clean ruthenium (0001) surface, bis(ethylcyclopentadienyl)ruthenium adsorbed on a full inhibitor layer of diethyl sulfide (bound by Et2S → C2H5S* + C2H5*; 2.5 per nm²), less one molecule per cell,, simulation cell cross-section 1.57 nm²; transition-state theory on optB88-vdW//r²SCAN+rVV10 (remark: not checked against measurements; the inhibitors move aside, over an unknown barrier; with estimated vibrations); Arrhenius activation energy of molecular desorption at 250 °C: 1.12 eV; log10 of the molecular desorption rate constant in s⁻¹ at 150 °C: 5.1; log10 of the molecular desorption rate constant in s⁻¹ at 250 °C: 7.7; log10 of the molecular desorption rate constant in s⁻¹ at 350 °C: 9.4
bare W(110), TaCl5 adsorbed on a full inhibitor layer of (dimethylamino)trimethylsilane (bound by SiMe3(NMe2) → SiC5H14N* + ½ H2; 2.0 per nm²), 1.48 nm² cell; transition-state theory on optB88-vdW//r²SCAN+rVV10 (remark: not checked against measurements; it binds more strongly between the inhibitors; with estimated vibrations); Arrhenius activation energy of molecular desorption at 400 °C: 0.69 eV; log10 of the molecular desorption rate constant in s⁻¹ at 250 °C: 11.2; log10 of the molecular desorption rate constant in s⁻¹ at 400 °C: 12.7
amorphous SiO2 with 4.1 OH per nm², pentakis(dimethylamido)tantalum adsorbed, 1.45 nm² cell; transition-state theory on r²SCAN+rVV10 (remark: not checked against measurements; one patch of a glass that a learned potential made; the slab has a lower form); Arrhenius activation energy of molecular desorption at 250 °C: 1.17 eV; base-10 logarithm of the Arrhenius A factor for non-dissociative desorption in s⁻¹ at 250 °C: 19.8; log10 of the molecular desorption rate constant in s⁻¹ at 150 °C: 5.8; log10 of the molecular desorption rate constant in s⁻¹ at 250 °C: 8.5; log10 of the molecular desorption rate constant in s⁻¹ at 350 °C: 10.3; log10 of the molecular desorption rate constant in s⁻¹ at 450 °C: 11.6
amorphous Si$_3$N$_4$ with 4.3 NH$_2$ and 4.3 NH per 100 Å² of surface, MoOF4 adsorbed on a full inhibitor layer of acetic acid (bound by AcOH + NH2* → C2H3O2* + NH3; 4.3 per nm²), less one molecule per cell,, simulation cell cross-section 1.16 nm²; transition-state theory on rev-vdW-DF2//r²SCAN+rVV10 (remark: not checked against measurements; one patch of a glass that a learned potential made; the slab has a lower form; with estimated vibrations); Arrhenius activation energy of molecular desorption at 400 °C: 1.02 eV; log10 of the molecular desorption rate constant in s⁻¹ at 250 °C: 7.1; log10 of the molecular desorption rate constant in s⁻¹ at 400 °C: 9.3; log10 of the molecular desorption rate constant in s⁻¹ at 550 °C: 10.7
a-Al$_2$O$_3$ with a surface OH coverage of 7.2 per nm², trimethylaluminium adsorbed on a full inhibitor layer of aniline (bound by aniline + OH* → C6H6N* + H2O; 4.5 per nm²), less one molecule per cell,, simulation cell cross-section 1.11 nm²; transition-state theory on HSE06-D3(BJ)//r²SCAN+rVV10 (remark: not checked against measurements; one patch of a glass that a learned potential made; the slab has a lower form; with estimated vibrations); Arrhenius activation energy of molecular desorption at 250 °C: 0.87 eV; log10 of the molecular desorption rate constant in s⁻¹ at 150 °C: 5.4; log10 of the molecular desorption rate constant in s⁻¹ at 250 °C: 7.5; log10 of the molecular desorption rate constant in s⁻¹ at 350 °C: 8.8
a-HfO$_2$ with a surface OH coverage of 6.7 per nm², dimethylbis(methylcyclopentadienyl)hafnium adsorbed on a full inhibitor layer of (dimethylamino)trimethylsilane (bound by SiMe3(NMe2) + H* → SiC3H9* + C2H7N; 2.5 per nm²), simulation cell cross-section 1.19 nm²; transition-state theory on optB88-vdW//r²SCAN+rVV10 (remark: not checked against measurements; one patch of a glass that a learned potential made; with estimated vibrations); Arrhenius activation energy of molecular desorption at 250 °C: 0.90 eV; log10 of the molecular desorption rate constant in s⁻¹ at 150 °C: 7.6; log10 of the molecular desorption rate constant in s⁻¹ at 250 °C: 9.7; log10 of the molecular desorption rate constant in s⁻¹ at 350 °C: 11.0